First-principles data

Compound  System  Functional  Remark  ΔE_rxn for passivation against O₂ and H₂ molecules at a mid-gap E_F of Ge (negative exothermic) [eV]  Reaction energy ΔE of defect + H₂O → passivated defect + 1/2 H₂ (Fermi level at Ge midgap, negative when exothermic) [eV]
Ge dangling bond (backed by three Ge) with added OH near the HfO₂/Ge(001) interface  interface 2 (lower Ge(001) face in contact with HfO₂), 0.6 Å into the Ge  HSE06  one site in one model; the site was built around H, so may be tight; a lower structure may be missing; the passivant also bonds to other atoms; a nearby site is lower; a lower state of another sort isn't counted; its depth differs with its charge; not checked against measurements  -3.46  -0.85